Simulation summary

hexagonal La2O3 [P-3m1], F on O's site next to a vacancy of O, charge -1, spin 1, on the O site with 6 La at a mean 2.73 Å and the O site with 4 La at a mean 2.39 Å, about Cs symmetry, nucleus: La with 7 O at 2.36 to 2.78 Å, 5.37 Å from the atom with the most spin, mean of 2 alike; PBEsol on HSE06 geometries (remark: hardly checked against measurements for such a metal; the orbital term is left out, and may be large; the isotropic part lacks core polarization); isotropic ¹³⁹La hyperfine coupling a: -5.10 MHz; axial ¹³⁹La hyperfine coupling b (A∥ = a + 2b): 0.87 MHz